Simulation summary

Compound, Space group, Functional, Result
rhombohedral La₆O₈Se, R3̄, DFT-r2SCAN, number of electrons in occupied 4p states per Se atom 4.5; centre of gravity of the occupied Se 4p states with respect to the top of the valence band -0.75 eV
tetragonal NdScGe, I4/mmm, DFT-r2SCAN, E_form -0.84 eV per atom
rhombohedral Li₆TlIrO₆, R3̄m, DFT-r2SCAN, B/G ratio 1.91; P-wave velocity VP 5.25 km/s; transverse sound velocity 2.92 km/s; average sound speed v_avg 3.25 km/s; TD 450 K; minimum lattice thermal conductivity 1.3 W/(m K)
trigonal Cs₃Ca₂CdF₉, P3̄m1, r2SCAN+SOC, r2SCAN band gap with spin-orbit coupling 6.50 eV
orthorhombic Ta₃Ru₂Pt, Cmmm, DFT-r2SCAN, average interband ε₂ between 800 and 2500 nm 43
Au3TaTe4, P-43m, r2SCAN+rVV10 shifted to the HSE06 gap, long-wavelength refractive index 3.18; high-frequency dielectric constant ε∞ 10.1; real part of the complex refractive index at 589 nm 4.69; lowest photon energy with direct absorption coefficient α_dir ≥ 1 μm⁻¹ 2.06 eV; computed onset–gap separation (E_onset − E_gap) 0.31 eV; lowest photon energy with direct absorption coefficient α_dir ≥ 10 μm⁻¹ 2.11 eV
monoclinic Ba₂ThMg₂Bi₄, C2/m, r2SCAN+rVV10, single-crystal elastic constant C44 19.1 GPa; single-crystal elastic constant C55 22.4 GPa; single-crystal elastic constant C66 26.6 GPa; single-crystal elastic constant C15 2.9 GPa; single-crystal elastic constant C25 -1.4 GPa; single-crystal elastic constant C35 0.5 GPa
monoclinic Tl₂NpBr₂Cl₄, C2/m, r2SCAN+U, E_form -1.62 eV per atom
orthorhombic niobium triselenide (NbSe₃), Cmcm, r2SCAN+rVV10, volume-specific absorption cross-section σ_abs/V of a small sphere in H₂O (400–700 nm) 11 μm²/μm³; volume-specific absorption cross-section σ_abs/V of a small sphere in H₂O (700–1350 nm) 5.4 μm²/μm³
trigonal RhPd₂Al₃, P3̄m1, DFT-r2SCAN, plasma frequency ωp 6.72 eV; rms band velocity at the Fermi level 7.54 ×10⁵ m/s; ρλ 8.78 ×10⁻¹⁶ Ω m²; smallest intraband plasma frequency 6.70 eV; maximum plasma frequency 6.76 eV; ρλ along the most favorable axis 8.78 ×10⁻¹⁶ Ω m²
triclinic Cr₃H₉S₂O₁₅, P1, r2SCAN+U+rVV10, ⟨V_Bader⟩(Cr) 7.7 Å3; ⟨V_Bader⟩(H) 1.7 Å3; ⟨V_Bader⟩(S) 3.5 Å3; ⟨V_Bader⟩(O) 13.9 Å3
tetragonal Sr₅OSe₄, I4, r2SCAN+rVV10, Bader partial charge averaged over Sr sites 1.50 e; Bader partial charge averaged over O sites -1.54 e; Bader partial charge averaged over Se sites -1.49 e
tetragonal La₂Ir₄AuSb₃, P4̄m2, DFT-r2SCAN, computed E_gap 0.00 eV
monoclinic TiTaTe₄, P2/m, r2SCAN+rVV10, reflectance dip wavelength 590 nm; reflectivity at the dip 27 %
RbMnPO4, P21, r2SCAN+U, single-crystal elastic constant C44 21.4 GPa; single-crystal elastic constant C55 14.6 GPa; single-crystal elastic constant C66 15.7 GPa; single-crystal elastic constant C15 2.7 GPa; single-crystal elastic constant C25 -4.6 GPa; single-crystal elastic constant C35 2.2 GPa
monoclinic K₃ScTe₃, C2/m, r2SCAN+rVV10, E_form -1.33 eV per atom